DFT results

Crystal, System, Method, Remark, Result
amorphous In-Ga-Zn-O (In:Ga:Zn = 2:1:3), "Zn atom (neighbours O at 1.89, 1.99, 2.02 and 2.04 Å; nearest metal In at 3.03 Å; 5.02 Å from the defect) at an O vacancy holding one H (charge 0; as H on metal; the missing O was bonded to 2 In and 2 Zn; nearest metals Zn at 1.9 Å, In at 2.0 Å, Zn at 2.0 Å, In at 2.5 Å and In at 3.5 Å)", LAK on r²SCAN geometries, a learned potential made the glass; it may ionize in a larger cell; this form is never the stable one in HSE06, s-orbital spin population in the atom's PAW sphere 0.006 electrons; p-orbital spin population in the atom's PAW sphere 0.005 electrons; d contribution to the atomic spin moment inside the PAW sphere 0.001 electrons
amorphous In-Ga-Zn oxide (In:Ga:Zn = 2:1:2), "O atom (neighbours Ga at 2.00 Å (which has 5 O), Zn at 2.15 Å (5 O), In at 2.16 Å (4 O), In at 2.44 Å (6 O); 3.36 Å from the defect) at an O vacancy (charge +1; the missing O was bonded to 3 In and 1 Zn; nearest metals In at 2.0 Å, Zn at 2.1 Å, In at 2.2 Å, In at 2.6 Å and Zn at 3.6 Å)", r²SCAN, a learned potential made the glass; this form is never the stable one in HSE06, s-orbital spin population in the atom's PAW sphere 0.004 electrons; p-orbital spin population in the atom's PAW sphere 0.044 electrons
a-InGaZnO4, "Ga atom (neighbours O at 1.86, 1.90, 1.91 and 1.94 Å; nearest metal Zn at 2.94 Å; 2.05 Å from the defect) at an O vacancy (charge +1; the missing O was bonded to 2 In and 2 Ga; nearest metals In at 2.0 Å, Ga at 2.1 Å, Ga at 2.3 Å, In at 2.6 Å and Zn at 2.9 Å)", r²SCAN, a learned potential made the glass; it may ionize in a larger cell; this form is never the stable one in HSE06, s-orbital spin population in the atom's PAW sphere 0.015 electrons; p-orbital spin population in the atom's PAW sphere 0.023 electrons; d contribution to the atomic spin moment inside the PAW sphere 0.015 electrons
amorphous In-Ga-Zn-O (In:Ga:Zn = 5:1:3), "In atom (neighbours O at 2.08, 2.12, 2.14, 2.16 and 2.20 Å; nearest metal Zn at 3.10 Å; 2.26 Å from the defect) at an O vacancy (charge +1; the missing O was bonded to 1 In, 1 Ga and 1 Zn; nearest metals Ga at 1.6 Å, Zn at 1.7 Å, In at 2.3 Å, Zn at 3.4 Å and In at 3.5 Å)", r²SCAN, a learned potential made the glass; it may ionize in a larger cell; this form is never the stable one in HSE06, s-orbital spin population in the atom's PAW sphere -0.001 electrons; p-orbital spin population in the atom's PAW sphere -0.001 electrons; d contribution to the atomic spin moment inside the PAW sphere 0.002 electrons
amorphous In-Ga-Zn oxide (In:Ga:Zn = 4:2:3), "In atom (neighbours O at 2.10, 2.11, 2.16, 2.16 and 2.20 Å; nearest metal In at 3.02 Å; 2.45 Å from the defect) at an O vacancy (charge +1; the missing O was bonded to 3 In and 1 Zn; nearest metals Zn at 2.0 Å, In at 2.1 Å, In at 2.5 Å, In at 3.0 Å and Zn at 3.6 Å)", LAK on r²SCAN geometries, a learned potential made the glass; it may ionize in a larger cell; this form is never the stable one in HSE06, s-orbital spin population in the atom's PAW sphere 0.005 electrons; p-orbital spin population in the atom's PAW sphere 0.002 electrons; d contribution to the atomic spin moment inside the PAW sphere 0.002 electrons
amorphous Ga2O3, "Ga atom (neighbours O at 1.88, 1.92 and 1.93 Å; nearest metal Ga at 3.06 Å; 1.87 Å from the defect) with the most spin in its sphere at an O vacancy (charge +1; the missing O was bonded to 3 Ga; nearest metals Ga at 1.9 Å, Ga at 2.4 Å, Ga at 3.0 Å, Ga at 3.2 Å and Ga at 3.7 Å)", LAK on r²SCAN geometries, a learned potential made the glass; this form is never the stable one in HSE06, s-orbital spin population in the atom's PAW sphere 0.202 electrons; p-orbital spin population in the atom's PAW sphere 0.128 electrons; d contribution to the atomic spin moment inside the PAW sphere -0.003 electrons
amorphous In-Ga-Zn-O (In:Ga:Zn = 10:1:1), "O atom (neighbours Zn at 2.10 Å (which has 5 O), In at 2.10 Å (5 O), In at 2.20 Å (5 O), In at 2.27 Å (6 O); 2.49 Å from the defect) at interstitial H (charge 0; as H on metal; nearest metals Zn at 1.8 Å, In at 2.4 Å, Ga at 2.7 Å, In at 3.0 Å and Ga at 3.1 Å)", r²SCAN, a learned potential made the glass; this form is never the stable one in HSE06, s-orbital spin population in the atom's PAW sphere 0.002 electrons; p-orbital spin population in the atom's PAW sphere 0.063 electrons
amorphous In-Ga-Zn oxide (In:Ga:Zn = 3:2:1), "In atom (neighbours O at 2.11, 2.16, 2.17, 2.18 and 2.21 Å; H at 2.00 Å; nearest metal Ga at 3.06 Å; 1.97 Å from the defect) at an O vacancy holding one H (charge 0; as H on metal; the missing O was bonded to 2 In and 1 Ga; nearest metals Ga at 1.9 Å, In at 2.0 Å, In at 2.3 Å, Ga at 3.3 Å and Zn at 3.4 Å)", HSE06 on r²SCAN geometries, a learned potential made the glass; it may ionize in a larger cell; this form is never the stable one in HSE06, s-orbital spin population in the atom's PAW sphere 0.009 electrons; p-orbital spin population in the atom's PAW sphere 0.012 electrons; d contribution to the atomic spin moment inside the PAW sphere 0.004 electrons
amorphous Ga-Zn mixed oxide with a molar Ga-to-Zn ratio of 1:5, "O atom (neighbours Ga at 1.87 Å (which has 4 O), Zn at 1.95 Å (4 O), Zn at 1.97 Å (3 O); 2.95 Å from the defect) at an O vacancy (charge +1; the missing O was bonded to 1 Ga and 2 Zn; nearest metals Zn at 1.5 Å, Zn at 1.8 Å, Ga at 2.9 Å, Zn at 3.0 Å and Zn at 3.5 Å)", LAK on r²SCAN geometries, a learned potential made the glass; it may ionize in a larger cell; this form is never the stable one in HSE06, s-orbital spin population in the atom's PAW sphere 0.017 electrons; p-orbital spin population in the atom's PAW sphere 0.056 electrons
amorphous In-Zn mixed oxide with a molar In-to-Zn ratio of 2:1, "O atom (neighbours Zn at 2.01 Å (which has 4 O), In at 2.09 Å (3 O), In at 2.19 Å (5 O), In at 2.40 Å (6 O); 4.26 Å from the defect) at an O vacancy (charge +1; the missing O was bonded to 1 In and 3 Zn; nearest metals Zn at 1.9 Å, Zn at 2.4 Å, In at 2.4 Å, Zn at 2.5 Å and In at 3.3 Å)", r²SCAN, a learned potential made the glass; this form is never the stable one in HSE06, s-orbital spin population in the atom's PAW sphere 0.004 electrons; p-orbital spin population in the atom's PAW sphere 0.058 electrons
amorphous In-Ga-Zn oxide (In:Ga:Zn = 4:1:1), "In atom (neighbours O at 2.09, 2.09, 2.11, 2.24, 2.30 and 2.51 Å; nearest metal Zn at 3.23 Å; 2.45 Å from the defect) at interstitial H (charge 0; as H on metal; nearest metals Zn at 1.7 Å, In at 2.5 Å, In at 2.7 Å, Zn at 2.9 Å and In at 3.1 Å)", r²SCAN, a learned potential made the glass; the structure isn't a minimum in HSE06; this form is never the stable one in HSE06, s-orbital spin population in the atom's PAW sphere -0.004 electrons; p-orbital spin population in the atom's PAW sphere -0.003 electrons; d contribution to the atomic spin moment inside the PAW sphere 0.001 electrons
amorphous In-Ga-Zn-O (In:Ga:Zn = 1:3:6), "O atom (neighbours Zn at 1.91 Å (which has 3 O), Zn at 1.95 Å (4 O), Zn at 1.98 Å (4 O), Zn at 2.02 Å (4 O); H at 2.30 Å; 2.3 Å from the defect) at interstitial H (charge 0; as H on metal; nearest metals Zn at 1.8 Å, Zn at 1.8 Å, Ga at 2.4 Å, Ga at 2.7 Å and Zn at 3.0 Å)", r²SCAN, a learned potential made the glass; the structure isn't a minimum in HSE06; this form is never the stable one in HSE06, s-orbital spin population in the atom's PAW sphere 0.005 electrons; p-orbital spin population in the atom's PAW sphere 0.145 electrons
amorphous In-Ga-Zn-O (In:Ga:Zn = 5:1:6), "O atom (neighbours Ga at 1.86 Å (which has 3 O), Zn at 1.98 Å (4 O), Zn at 2.19 Å (4 O), In at 2.19 Å (5 O); 2.81 Å from the defect) at an O vacancy (charge +1; the missing O was bonded to 1 In, 1 Ga and 2 Zn; nearest metals Ga at 1.7 Å, Zn at 1.8 Å, Zn at 2.0 Å, In at 2.6 Å and Zn at 3.3 Å)", r²SCAN, a learned potential made the glass; this form is never the stable one in HSE06, s-orbital spin population in the atom's PAW sphere 0.003 electrons; p-orbital spin population in the atom's PAW sphere 0.045 electrons
amorphous In-Ga mixed oxide with a molar In-to-Ga ratio of 1:5, "O atom (neighbours Ga at 1.85 Å (which has 4 O), Ga at 1.92 Å (4 O), Ga at 1.95 Å (4 O); 3.16 Å from the defect) at an O vacancy (charge +1; the missing O was bonded to 1 In and 2 Ga; nearest metals Ga at 1.9 Å, In at 2.2 Å, Ga at 2.4 Å, Ga at 3.4 Å and Ga at 3.7 Å)", r²SCAN, a learned potential made the glass; this form is never the stable one in HSE06, s-orbital spin population in the atom's PAW sphere 0.005 electrons; p-orbital spin population in the atom's PAW sphere 0.031 electrons
amorphous In-Zn mixed oxide with a molar In-to-Zn ratio of 1:3, "Zn atom (neighbours O at 1.90, 2.06, 2.09 and 2.10 Å; H at 1.72 Å; nearest metal Zn at 2.86 Å; 1.72 Å from the defect) at interstitial H (charge 0; as H on metal; nearest metals Zn at 1.7 Å, Zn at 2.0 Å, Zn at 2.0 Å, Zn at 2.7 Å and Zn at 3.1 Å)", LAK on r²SCAN geometries, a learned potential made the glass; the structure isn't a minimum in HSE06; this form is never the stable one in HSE06, s-orbital spin population in the atom's PAW sphere 0.008 electrons; p-orbital spin population in the atom's PAW sphere 0.005 electrons; d contribution to the atomic spin moment inside the PAW sphere 0.066 electrons
amorphous Ga-Zn mixed oxide with a molar Ga-to-Zn ratio of 5:1, "Ga atom (neighbours O at 1.87, 1.89, 1.92, 1.95 and 1.97 Å; nearest metal Ga at 2.82 Å; 4.1 Å from the defect) at an O vacancy (charge +1; the missing O was bonded to 3 Ga; nearest metals Ga at 2.0 Å, Ga at 2.4 Å, Ga at 2.5 Å, Ga at 3.1 Å and Zn at 3.5 Å)", r²SCAN, a learned potential made the glass; this form is never the stable one in HSE06, s-orbital spin population in the atom's PAW sphere 0.002 electrons; p-orbital spin population in the atom's PAW sphere 0.000 electrons; d contribution to the atomic spin moment inside the PAW sphere 0.001 electrons